DFT results

1. orthorhombic Na2Ge2S5 (Cmcm): r2SCAN meta-GGA average Bader volume of Na 11.0 Å3, average Bader volume of Ge 12.7 Å3, average Bader volume of S 34.6 Å3
2. tetragonal Ni5AlTe2 (I4/mmm): r2SCAN+rVV10 average Bader volume of Ni 12.8 Å3, average Bader volume of Al 5.0 Å3, average Bader volume of Te 29.8 Å3
3. trigonal Yb2In3Ga (P3m1): r2SCAN meta-GGA average Bader volume of Yb 18.4 Å3, average Bader volume of In 28.8 Å3, average Bader volume of Ga 25.2 Å3
4. tetragonal Ni12PtGa3 (P4/mmm): r2SCAN meta-GGA average Bader volume of Ni 10.9 Å3, average Bader volume of Pt 16.3 Å3, average Bader volume of Ga 11.1 Å3
5. orthorhombic Ag2InSbS4 (Pmn21): r2SCAN+rVV10 average Bader volume of Ag 21.5 Å3, average Bader volume of In 18.5 Å3, average Bader volume of Sb 23.6 Å3, average Bader volume of S 26.4 Å3
6. K2UNp2S6 (C2/m): r2SCAN+rVV10 average Bader volume of K 22.0 Å3, average Bader volume of U 20.0 Å3, average Bader volume of Np 21.1 Å3, average Bader volume of S 34.1 Å3
7. tetragonal La2MgPt3Si4 (P-4m2): r2SCAN meta-GGA average Bader volume of La 20.7 Å3, average Bader volume of Mg 5.8 Å3, average Bader volume of Pt 25.2 Å3, average Bader volume of Si 16.3 Å3
8. monoclinic Er2FeSi2 (C2/m): r2SCAN meta-GGA average Bader volume of Er 16.4 Å3, average Bader volume of Fe 15.8 Å3, average Bader volume of Si 22.4 Å3
9. Sm3Au3Sb4 (I-43d): r2SCAN+rVV10 average Bader volume of Sm 19.0 Å3, average Bader volume of Au 24.5 Å3, average Bader volume of Sb 28.9 Å3
10. tetragonal MgNb2Ir3 (P4/mmm): r2SCAN meta-GGA average Bader volume of Mg 5.0 Å3, average Bader volume of Nb 12.3 Å3, average Bader volume of Ir 21.4 Å3
11. cubic Y3Rh4Ge13 (Pm-3n): r2SCAN meta-GGA average Bader volume of Y 14.8 Å3, average Bader volume of Rh 18.4 Å3, average Bader volume of Ge 18.6 Å3
12. orthorhombic BaAgF4 (Cmcm): r2SCAN meta-GGA average Bader volume of Ag 14.3 Å3, average Bader volume of Ba 26.0 Å3, average Bader volume of F 15.2 Å3
13. tetragonal Sr2Ir3AgGa4 (P-4m2): r2SCAN meta-GGA average Bader volume of Sr 17.6 Å3, average Bader volume of Ir 26.5 Å3, average Bader volume of Ag 20.0 Å3, average Bader volume of Ga 15.2 Å3
14. triclinic C8H9BrOS (P-1): r2SCAN+rVV10 average Bader volume of C 8.7 Å3, average Bader volume of H 6.2 Å3, average Bader volume of O 13.6 Å3, average Bader volume of S 27.8 Å3, average Bader volume of Br 34.0 Å3
15. tetragonal Ca4Al6O12(SO4) (I-4): r2SCAN meta-GGA average Bader volume of Ca 13.5 Å3, average Bader volume of Al 3.5 Å3, average Bader volume of S 3.6 Å3, average Bader volume of O 19.7 Å3
16. monoclinic Zn11InGa (C2/m): r2SCAN meta-GGA average Bader volume of Zn 15.5 Å3, average Bader volume of In 23.1 Å3, average Bader volume of Ga 17.9 Å3